Calculated properties

WMoB2 [Pmc21] by DFT-r2SCAN => R at λ = 450 nm 55 %, R at λ = 550 nm 60 %, R at λ = 633 nm 64 %, R at λ = 650 nm 64 %